First-principles data

1. Nb2Re3 (C2/m): r2SCAN ⟨d⟩ from the Re site to its 8 NNs 2.741 angstrom